Calculated properties

Li2Mg3As2Se in P4/mmm / DFT (PBEsol) / electronic DOS in a window of about ±0.4 eV centered on the Fermi energy: 0.197 states/eV per atom
TiW2 in P-3m1, no. 164, point defect Zr_Ti, on 1 of 9 sublattice sites / DFT (PBE) / electronic DOS in a window of about ±0.4 eV centered on the Fermi energy: 0.906 states/eV per atom